formula & system & functional & remark & result \\
\hline
gas-phase reaction Al(CH3CH(CH2)CH3)2(N(CH3)2) → Al(CH3CH(CH2)CH3)(N(CH3)2) + CH3CH(CH2)CH3 & - & ωB97M(2)//PBE0-D3(BJ) & not checked against measurements & molar enthalpy of reaction at 298 K 337.4 kJ/mol \\
amorphous Si3N4 with 4.3×10¹⁴ cm⁻² NH2 and 4.3×10¹⁴ cm⁻² NH & reaction Ta(NtBu)(NMe2)3 → TaC10H27N4* (in which the surface's N-Si bond parts; Ta(NtBu)(NMe2)3 = (tert-butylimido)tris(dimethylamido)tantalum), surface cell area 1.16 nm², p = 10 Pa & transition-state theory on HSE06-D3(BJ)//r2SCAN+rVV10 & r2SCAN+rVV10 missed its lab check on sticking probabilities; crowded by its periodic images; its edge-sharing tetrahedra may be unusually reactive; one patch of a glass that a learned potential made; other bonds change too; the product can fall back, so it assumes a further step that takes 1 s; the slab has a lower form; with estimated vibrations & log₁₀ of the net reaction rate per surface site (s⁻¹) at 150 °C, side reactions ignored -4.1; log₁₀ of the net reaction rate per surface site (s⁻¹) at 250 °C, side reactions ignored -4.2; log₁₀ of the net reaction rate per surface site (s⁻¹) at 350 °C, side reactions ignored -4.3; log₁₀ of the net reaction rate per surface site (s⁻¹) at 450 °C, side reactions ignored -5.7 \\
CH3OH/W(110) & - & detailed balance with unit sticking on rev-vdW-DF2 & this method missed its lab check on binding energies & base-10 logarithm of the desorption rate constant in s⁻¹ at 200 °C 7.2; base-10 logarithm of the desorption rate constant in s⁻¹ at 300 °C 8.7; base-10 logarithm of the desorption rate constant in s⁻¹ at 400 °C 9.7 \\
alpha-cristobalite SiO2 (101) surface, single silanol coverage 4.9 /nm² & reaction O-HfCl3* + H2O + H2O → O-HfCl2(OH)* + HCl + H2O (co-reactant's ligand exchange; following O-H* + HfCl4 → O-HfCl3* + HCl; the grafted Hf is bonded to one O and one OH of the surface), 1.63 nm² supercell & r2SCAN+rVV10 & the saddle may be that of another motion & lower bound on ν‡ (imaginary mode, absolute value) 39 1/cm \\